DFT results

r²SCAN+SOC gives hole carriers in PtCaSi$_3$ (I4mm) (remark: The undoped crystal's own electrons and holes change the coefficient by 10 μV/K or more up to 10²¹ per cm³ at 300 K, up to 10²¹ at 600 K and up to 10²¹ at 900 K, and the second set's often at heavier doping and lower temperature too. Those values, of which some even have their sign reversed, hang on the overlap, and on giving electrons and holes the same relaxation time) a S at carrier concentration 1e+18 cm⁻³ and T = 600 K of -2 μV/K, a S at carrier concentration 1e+19 cm⁻³ and T = 600 K of -2 μV/K, a S at carrier concentration 1e+20 cm⁻³ and T = 600 K of -2 μV/K and a S at carrier concentration 1e+21 cm⁻³ and T = 600 K of -2 μV/K.

HSE06+SOC predicts that hole carriers in Cu$_2$SiSeS$_2$ (Imm2) has a S at carrier concentration 1e+18 cm⁻³ and T = 600 K of 630 μV/K, a S at carrier concentration 1e+19 cm⁻³ and T = 600 K of 432 μV/K, a S at carrier concentration 1e+20 cm⁻³ and T = 600 K of 234 μV/K and a S at carrier concentration 1e+21 cm⁻³ and T = 600 K of 65 μV/K.

HSE06+SOC predicts that hole carriers in PdBaAs$_2$ (Cmcm) has a S at carrier concentration 1e+18 cm⁻³ and T = 600 K of 2 μV/K, a S at carrier concentration 1e+19 cm⁻³ and T = 600 K of 2 μV/K, a S at carrier concentration 1e+20 cm⁻³ and T = 600 K of 2 μV/K and a S at carrier concentration 1e+21 cm⁻³ and T = 600 K of 2 μV/K.

r²SCAN+SOC predicts that hole carriers in SnSe$_5$ (C2/m) (remark: The undoped crystal's own electrons and holes change the coefficient by 10 μV/K or more up to 10¹⁸ per cm³ at 600 K and up to 10¹⁹ at 900 K, and the second set's often at heavier doping and lower temperature too. Those values, of which some even have their sign reversed, hang on the gap, and on giving electrons and holes the same relaxation time. r2SCAN usually makes a gap too narrow. HSE06 gives these bands a gap of 0.76 eV) has a S at carrier concentration 1e+18 cm⁻³ and T = 600 K of 292 μV/K, a S at carrier concentration 1e+19 cm⁻³ and T = 600 K of 455 μV/K, a S at carrier concentration 1e+20 cm⁻³ and T = 600 K of 270 μV/K and a S at carrier concentration 1e+21 cm⁻³ and T = 600 K of 110 μV/K.